Computed values

According to GGA-PBEsol, AsClHg$_2$ (P3m1, trigonal) (lattice fixed to that of Cd$_2$AsCl) (remark: doubtful) has a ⟨v$_F$⟩ of 3.860 10⁵ m/s.
At the GGA-PBEsol level, O$_3$SnZr (R3m, rhombohedral) ((0001) biaxial strain, ε = +0.5%) shows a (0001) out-of-plane strain of -0.560 %.
According to GGA-PBEsol, Na3CuO3 (P42/mnm) (-1.5% biaxial strain in the (110) plane) (remark: doubtful) has a harmonic mean of the directional hole effective masses of 7.779 m0.
At the GGA-PBE level, BeCd2ZnSe4 (Pm) (-0.75% biaxial strain in the (100) plane) shows a largest Cd–ligand distance in the first coordination shell of 2.648 Å and a (100) out-of-plane strain of 0.450 %.
At the r²SCAN level, K3Sb (P63/mmc) (at 1 GPa) shows a volume strain ε$_V$ of -6.363 %.
At the PET-OMAD-S (machine-learned potential) level, TiCu (R-3m) shows a second-order elastic constant C$_{44}$ of 47.42 GPa, a Hill-averaged Poisson ratio of 0.381, a polycrystalline P-wave velocity of 4.796 km/s, an aggregate shear-wave velocity V$_S$ of 2.105 km/s and a Debye temperature derived from elastic moduli of 295.2 K. In the lab, Cu0.5Ti0.5 (alloy, amorphous) shows a Debye temperature of 326 K (calorimetric, melt-spun ribbon, from low-temperature T^3 term, pulse calorimetry). In the lab, TiCu (amorphous) shows a Poisson's ratio of 0.36 (293 K).
According to vdW-DF-cx, Cl$_6$K$_3$La (Fm-3m, cubic) has an effective mass of electrons of 0.50 m0.
According to HSE06@PBE, CdPbSe$_2$ (P3m1, trigonal) (lattice fixed to that of PbCdS$_2$) has a calculated E$_g$ (direct) of 1.729 eV.
According to HSE, LaYAl2O6 (I-42m) (+0.8% uniaxial strain along [100]) has a calculated energy gap of 5.22 eV.
According to GGA-PBE, a 2D slab of SnTe$_4$Zr (-1% in-plane biaxial strain) (remark: doubtful) has a density of electronic states g(E) within roughly 0.2 eV on either side of the Fermi level of 0.342 states/eV per atom.
According to GGA-PBE, Al$_2$AsP (P3m1, trigonal) (remark: doubtful) has an effective mass of electrons of 0.33 m0.
At the WC level, MoN$_2$V (P-3m1, trigonal) ((0001) biaxial strain, ε = -1.5%) shows a V/N of 9.0 Å^3/atom.
At the PBE+D3(BJ) level, NbMoS4 (P-6m2) shows a volumetric mass density of 4.879 g/cm³, a mean NN distance of 2.433 Å, an a-axis lattice constant of 3.226 Å, a c-axis lattice parameter of 11.97 Å and an average nearest-neighbor distance at the 6-coordinate Nb site of 2.451 Å.
According to DFT-LDA, a sheet of V2S2SeTe has a density of electronic states g(E) within roughly 0.2 eV on either side of the Fermi level of 0.693 states/eV per atom, a spin polarization ratio near the Fermi energy of -31.89 % and a highest spin magnetic moment among all atomic sites of 0.638 μB.
According to rSCAN, a 2D slab of MoSeTe has an effective mass of electrons of 0.57 m0.
According to MACE-MPA-0 (machine-learned potential), KLaO$_6$RuSn (F-43m, cubic) has a frequency of the lowest Γ-point optical mode (negative values denote imaginary frequencies) of -226.8 1/cm.